DFT results

- Fe(110) on SiO2(100) (rutile structure): r²SCAN+rVV10 (remark: this method failed a lab check: a work of adhesion's change between two substrates) interfacial work of separation 0.78 J m⁻², work of adhesion W_ad (at most 2γ_metal) 0.78 J m⁻², Young–Dupré contact angle 137 deg; vs measured: Fe on SiO2: work of adhesion = 0.913 J/m² (1873 K, liquid metal, in H2, sessile drop)
- Pt(111) on PtSi(111) (MnP structure): r²SCAN+rVV10 (remark: this method failed its lab check) interfacial work of separation 3.56 J m⁻², work of adhesion W_ad (at most 2γ_metal) 3.56 J m⁻², Young–Dupré contact angle 46 deg
- cubic Ag(100) grown on cubic LaTe(100): r²SCAN+rVV10 interfacial work of separation 1.23 J m⁻², shortest interatomic distance across the interface 2.91 angstrom, work function of Ag minus that of LaTe 1.54 eV
- orthorhombic BaI2(001) grown on rhombohedral B6O(10-11): r²SCAN+rVV10 interfacial work of separation 0.96 J m⁻², shortest interatomic distance across the interface 2.25 angstrom, dipole potential step across the interface -1.80 eV
- cubic AgI(110) grown on cubic SiGe(110): r²SCAN+rVV10 interfacial work of separation 0.83 J m⁻², shortest interatomic distance across the interface 2.47 angstrom, dipole potential step across the interface 0.26 eV
- In(101) on RuO2(100) (rutile structure): r²SCAN+rVV10 (remark: this method failed its lab check) interfacial work of separation 1.73 J m⁻², work of adhesion W_ad (at most 2γ_metal) 1.03 J m⁻², Young–Dupré contact angle 0 deg
- cubic Au(111) grown on trigonal La2O3(0001): r²SCAN+rVV10 (remark: this method failed a lab check: work of separation) interfacial work of separation 0.80 J m⁻²
- P42/mnm RuO2(101) on P212121 BaSiO3(001): r²SCAN+rVV10 (remark: this method failed a lab check: work of separation) interfacial work of separation 1.06 J m⁻²
- P63mc Ru7B3(11-20) on Fm-3m NdTe(100): r²SCAN+rVV10 interfacial work of separation 2.63 J m⁻², shortest interatomic distance across the interface 2.70 angstrom, work function of Ru7B3 minus that of NdTe 1.84 eV
- Li(110) on ThO2(110) (fluorite structure): r²SCAN+rVV10 (remark: this method failed a lab check: a work of adhesion's change between two substrates) interfacial work of separation 1.24 J m⁻², work of adhesion W_ad (at most 2γ_metal) 1.10 J m⁻², Young–Dupré contact angle 0 deg
- rock salt-type ZrN(001) with an Os(0001) overlayer: r²SCAN+rVV10 interfacial work of separation 3.38 J m⁻², work of adhesion W_ad (at most 2γ_metal) 3.38 J m⁻², Young–Dupré contact angle 94 deg, interfacial spacing d 2.51 angstrom
- Fm-3m VH2(111) on Pnna SnWO4(100): r²SCAN+rVV10 (remark: this method failed a lab check: work of separation) interfacial work of separation 0.63 J m⁻²
- hexagonal Cr2AlC(0001) grown on monoclinic ZnSiO3(100): r²SCAN+rVV10 (remark: this method failed a lab check: work of separation) interfacial work of separation 1.99 J m⁻²
- Pt-terminated delafossite-type PtCoO2(0001) with a Pb(001) overlayer: r²SCAN+rVV10 (remark: this method failed its lab check) interfacial work of separation 3.67 J m⁻², work of adhesion W_ad (at most 2γ_metal) 0.93 J m⁻², Young–Dupré contact angle 0 deg
- Fd-3m TiW(100) [bcc (100)] on P213 CoSi(100): r²SCAN+rVV10 interfacial work of separation 4.73 J m⁻², shortest interatomic distance across the interface 2.45 angstrom, work function of TiW minus that of CoSi -0.59 eV
- orthorhombic Y3Ge4(001) grown on cubic Mg2Ge(111): r²SCAN+rVV10 (remark: this method failed a lab check: work of separation) interfacial work of separation 1.23 J m⁻²
- hexagonal Sr3GaN3(0001) grown on rhombohedral Cs2O(0001): r²SCAN+rVV10 interfacial work of separation 0.25 J m⁻², shortest interatomic distance across the interface 3.66 angstrom, dipole potential step across the interface 0.59 eV
- F-43m InAs(110) on Ibam SiSe2(010): r²SCAN+rVV10 interfacial work of separation 0.20 J m⁻², shortest interatomic distance across the interface 3.32 angstrom, dipole potential step across the interface 0.30 eV
- orthorhombic YGe3(001) grown on cubic SrF2(111): r²SCAN+rVV10 (remark: this method failed a lab check: work of separation) interfacial work of separation 0.69 J m⁻²
- tetragonal TaNi2(001) grown on monoclinic B4C(010): r²SCAN+rVV10 (remark: this method failed a lab check: work of separation) interfacial work of separation 4.42 J m⁻²
- R3m MoS2(0001) on Cmce BaSiN2(010): r²SCAN+rVV10 interfacial work of separation 0.56 J m⁻², shortest interatomic distance across the interface 3.36 angstrom, dipole potential step across the interface 2.76 eV
- B-terminated aluminium diboride-type ScB2(0001) with a RuAl(110) overlayer: r²SCAN+rVV10 interfacial work of separation 5.14 J m⁻², work of adhesion W_ad (at most 2γ_metal) 5.14 J m⁻², Young–Dupré contact angle 26 deg, interfacial spacing d 1.70 angstrom
- hexagonal ZrNi3(10-11) grown on tetragonal Sr2TiO4(110): r²SCAN+rVV10 (remark: this method failed a lab check: work of separation) interfacial work of separation 1.91 J m⁻²
- F-43m YPtSb(110) on Pa-3 SrN2O6(110): r²SCAN+rVV10 interfacial work of separation 1.28 J m⁻², shortest interatomic distance across the interface 2.09 angstrom, dipole potential step across the interface -0.31 eV
- ζ-Fe2N-type V2C(111) with a V(110) overlayer: r²SCAN+rVV10 interfacial work of separation 5.02 J m⁻², work of adhesion W_ad (at most 2γ_metal) 5.02 J m⁻², Young–Dupré contact angle 44 deg, interfacial spacing d 1.27 angstrom
- cubic MgO(100) grown on tetragonal Sr4P2O(001): r²SCAN+rVV10 interfacial work of separation 0.59 J m⁻², shortest interatomic distance across the interface 2.60 angstrom, dipole potential step across the interface -0.17 eV
- cubic TiN(100) grown on trigonal CaCd2Sb2(10-11): r²SCAN+rVV10 (remark: this method failed a lab check: work of separation) interfacial work of separation 0.65 J m⁻²
- Au(001) on HfC(001) (rock salt structure): r²SCAN+rVV10 interfacial work of separation 1.95 J m⁻², work of adhesion W_ad (at most 2γ_metal) 1.95 J m⁻², Young–Dupré contact angle 66 deg, interfacial spacing d 2.39 angstrom
- C40-type TaSi2(10−11) with a Zn(0001) overlayer: r²SCAN+rVV10 interfacial work of separation 2.06 J m⁻², work of adhesion W_ad (at most 2γ_metal) 1.15 J m⁻², Young–Dupré contact angle 0 deg, interfacial spacing d 1.47 angstrom
- hexagonal C(0001) grown on cubic ErSb(100): r²SCAN+rVV10 interfacial work of separation 0.31 J m⁻², shortest interatomic distance across the interface 3.94 angstrom, work function of C minus that of ErSb 0.28 eV
- Cu(111) on Sc-ended ScB2(11−21) (aluminium diboride structure): r²SCAN+rVV10 interfacial work of separation 2.48 J m⁻², work of adhesion W_ad (at most 2γ_metal) 2.48 J m⁻², Young–Dupré contact angle 70 deg, interfacial spacing d 1.82 angstrom
- I4/mcm AgAuF4(100) on P63mc InN(10-10): r²SCAN+rVV10 interfacial work of separation 1.88 J m⁻², shortest interatomic distance across the interface 2.01 angstrom, dipole potential step across the interface 1.04 eV